crystal  case  method  remark  q(E_F = E_VBM), 4H-SiC [e]  defect charge state with the Fermi level at the conduction band edge of 4H-SiC [e]
interstitial O near the SiO2/4H-SiC interfaces on both polar faces  a-SiO2 on 4H-SiC(000-1), C face, interface 2, 3.9 Å into the SiO2, neighbours 2 Si at q = 0, 2 Si at q = -2  HSE06  one site in one model; shallow levels aren't counted; includes a wider rearrangement of the stack; its rebonding leaves an atom further out short of a bond; the defect moves or rebonds away from this site; its depth differs with its charge  0.00  -2